First-principles data

We ran r²SCAN on a (110) slab of Ru-Al compound Ru₃Al₂ (I4/mmm, #139) (slab: large) and found that its Ead of F using r²SCAN is -0.90 eV.